Simulation summary

| crystal | space group | system | method | remark | bulk modulus [GPa] |
|---|---|---|---|---|---|
| tetragonal Ag5Cu3 | #107 | - | EAM (force field) | - | 129 |
| triclinic Zn2In2GaGe | #2 | P-1 ordered phase, 67% dissimilar pairs | PET-OMAD-S (machine-learned potential) | - | 56 |
| orthorhombic Cr3GaN | #63 | keeping the Ti3GaN lattice | r2SCAN | doubtful | 81 |
| cubic SrSnS3 | #221 | at 12 GPa | PBEsol | - | 114 |
| rhombohedral CdOsCl6 | #148 | - | SevenNet-0 (machine-learned potential) | - | 23 |
| Ba3TiO5 | P-43m | - | MACE-MPA-0 (machine-learned potential) | - | 67 |
| Ti2FeRuCo2Al2 | P-4m2 | - | PBEsol | - | 212 |
| tetragonal FeCu3 | #139 | - | PBEsol | - | 171 |
| tetragonal Ni4CoAl5 | #123 | - | PET-OMat-S (machine-learned potential) | - | 160 |
| tetragonal FeAgCu2 | #119 | - | PBEsol | - | 153 |
| monoclinic AgGaSO | #7 | P1 ordered phase, 50% dissimilar pairs | SevenNet-0 (machine-learned potential) | - | 57 |
| K2HgCl4 | C2/m | - | PBEsol | - | 19 |